H-terminated Si0.5Ge0.5(100)-(2×1) (one H per dimer atom), Ge atom (in Cl3Ge; bonded to 3 Cl, and to Ge of the surface) of reacted GeCl4 (split into Cl3Ge (on Ge) and Cl (on Si)), surface coverage 0.82 nm⁻² | r²SCAN on r²SCAN+rVV10 geometries (remark: one random arrangement of the alloy; other products may be lower) | Ge Bader charge (ground state): 1.36 e | atoms-in-molecules (AIM) charge on Ge with the core vacancy present and its charge counted: 1.34 e | adsorbate Bader electron gain in the core-hole state (overstates charge transfer): 0.50